We ran r2SCAN on a Br dopant on a Se site (Br_Se) in rhombohedral ordered CdSe0.5Te0.5 [R3m] (1/7 substitution) and found that its lattice constant a is 4.542 Å, its lattice constant c is 22.00 Å, its mean distance between the dopant and its 4 nearest neighbours is 2.965 Å and its relative change in volume per atom is 2.347 %.